DFT results

## Pd16B3 (palladium boride) (space group C2/c)
r2SCAN results
density: 10.91 g/cm³
energy above competing phases: 0 meV/atom
cohesive energy: 4.65 eV/atom
states at Fermi level: 0.33 per eV per atom

## Cs4Hg3Zn3Ge2Se12 (space group C2/c)
r2SCAN results
bulk modulus: 27 GPa

## ordered In0.5Al0.5Se (space group I4/mcm)
r2SCAN+rVV10 results
net magnetic moment: 0.0 μB per atom

## GeB3 (space group Imma)
DD-r2SCANH with spin-orbit coupling results
excess of the least direct gap over the band gap by DD-r2SCANH: 0.01 eV